## BaPtTlSn₂ [Imm2]
DFT-HSE06 results
heat of formation: -0.64 eV atom⁻¹

## Pd₂AuIn₄ [C2/m], +1.5% shear strain between [010] and [001]
mBEEF results
density of states N(E) averaged over approximately EF ± 0.2 eV: 0.390 states/eV per atom